Ga2Al3N5 (R-3m, No. 166), Mg_Ga, Mg doping level: 25%
functional: RPBE
remark: doubtful
total magnetization of the cell: 0.115 μB
largest local magnetic moment (spin contribution): 0.068 μB

MnS (R-3m, No. 166), Fe_Mn, 1 in every 14 substituted
functional: DFT (PBE)
total magnetization of the cell: 1 μB
largest local magnetic moment (spin contribution): 4.034 μB

AlLiO2 (P41212, No. 92), Zn_Li, Zn doping level: 12.5%
functional: DFT (PBE)
remark: doubtful
total magnetization of the cell: 0.217 μB
largest local magnetic moment (spin contribution): 0.021 μB

PdRbCsCl6 (F-43m, No. 216), V_Rb (q = 0), 36-atom supercell
functional: DFT (PBEsol)
remark: doubtful
total magnetization of the cell: 0.994 μB

Cd3Al2SnO8 (Cm), neutral Al vacancy (site 2 of 2), 28-atom cell
functional: DFT (PBEsol)
total magnetization of the cell: 3 μB
largest local magnetic moment (spin contribution): 0.448 μB

WMoSe3Te (P3m1), In substituting for Mo (next to 6 Se), 25% In
functional: r2SCAN+D3(BJ)
remark: doubtful
total magnetization of the cell: 0.082 μB
largest local magnetic moment (spin contribution): 0.029 μB

NiO (R-3m, No. 166), V_Ni (q = 0), 28-atom supercell
functional: RPBE
total magnetization of the cell: 0.000 μB
largest local magnetic moment (spin contribution): 1.391 μB

Al5P2As2Sb (Imm2), Sn substituting for P (site 1 of 2), 1 in 6
functional: hybrid DFT (HSE06)
remark: doubtful
total magnetization of the cell: 0.000 μB
largest local magnetic moment (spin contribution): 0.000 μB

Al2AsSb (P3m1, No. 156), As_Al (q = 0) (site 6 of 6), 48-atom supercell
functional: DFT (PBEsol)
remark: doubtful
total magnetization of the cell: 0.172 μB
largest local magnetic moment (spin contribution): 0.023 μB

thenardite (Na2SO4), V_Na (q = 0), 42-atom supercell
functional: DFT (PBEsol)
total magnetization of the cell: 1 μB
largest local magnetic moment (spin contribution): 0.060 μB

Cs3P2Cl9 (P-3m1, No. 164), V_P (q = 0), 28-atom supercell
functional: DFT (LDA)
remark: doubtful
total magnetization of the cell: 0.966 μB

AlIn2As2Sb (P3m1, No. 156), V_Sb (q = 0), 24-atom supercell
functional: hybrid DFT (HSE06)
remark: doubtful
total magnetization of the cell: 0.500 μB
largest local magnetic moment (spin contribution): 0.057 μB

Sb2STe2 (P3m1, No. 156), V_Sb (q = 0) (site 5 of 6), 45-atom supercell
functional: PBE+D3(BJ)
remark: doubtful
total magnetization of the cell: 0.001 μB
largest local magnetic moment (spin contribution): 0.000 μB

β-Si3N4 (P63/m, No. 176), Al_Si, Al doping level: 5.56%
functional: DFT (PBE)
remark: doubtful: the moment doesn't fit the electron count, so bands are partly filled on this k-mesh
total magnetization of the cell: 0.691 μB
largest local magnetic moment (spin contribution): 0.171 μB

vacancy-ordered double perovskite PtCs2Br6, In_Pt, 1 in every 4 substituted
functional: DFT (r2SCAN)
remark: doubtful
total magnetization of the cell: 0.497 μB
largest local magnetic moment (spin contribution): 0.035 μB

ZnMgGe2O6 (R3, No. 146), B_Ge (site 2 of 2), 1 in every 8 substituted
functional: DFT (PBEsol)
total magnetization of the cell: 1 μB
largest local magnetic moment (spin contribution): 0.142 μB

PtK2F6 (P-3, No. 147), F_i (q = 0), 27-atom supercell
functional: DFT (PBE)
total magnetization of the cell: 0.999 μB
largest local magnetic moment (spin contribution): 0.398 μB

PbLi4Se2I2 (P4/mmm, No. 123), S_I (8-fold site), 1 in every 8 substituted
functional: PBE+D3
remark: doubtful: the moment doesn't fit the electron count, so bands are partly filled on this k-mesh
total magnetization of the cell: 0.647 μB
largest local magnetic moment (spin contribution): 0.029 μB

InScN2 (R-3m, No. 166), V_In (q = 0), 28-atom supercell
functional: WC
remark: doubtful
total magnetization of the cell: 0.279 μB
largest local magnetic moment (spin contribution): 0.034 μB

Zn2Li2PAs (R3m, No. 160), Li_Zn (q = 0) (10-fold site), biaxially strained by +1.2% in the (0001) plane ({111} in cubic notation), cell of 24 atoms
functional: DFT (PBE)
remark: doubtful
total magnetization of the cell: 0.250 μB
largest local magnetic moment (spin contribution): 0.018 μB

ZrHfS4 (P-3m1, No. 164), Nb_Zr, 1 in every 9 substituted
functional: PBE+D3(BJ)
remark: doubtful
total magnetization of the cell: 0.998 μB

Ti3Hf3N4O6 (Amm2, No. 38), Cl_O (next to 4 Ti), Cl doping level: 8.33%
functional: DFT (LDA)
remark: doubtful
total magnetization of the cell: 0.215 μB
largest local magnetic moment (spin contribution): 0.035 μB

beta-MgCl2 (P-3m1, No. 164), V_Mg (q = 0), biaxial ε∥ = +1% on (0001), 27 atoms/cell
functional: r2SCAN+D3(BJ)
total magnetization of the cell: 2 μB
largest local magnetic moment (spin contribution): 0.238 μB

NbAlBa2O6 (P4/mmm, No. 123), V_O (q = 0) (next to 1 Al and 1 Nb), 30-atom supercell
functional: DFT (PBE)
remark: doubtful: the moment doesn't fit the electron count, so bands are partly filled on this k-mesh
total magnetization of the cell: 1 μB
largest local magnetic moment (spin contribution): 0.070 μB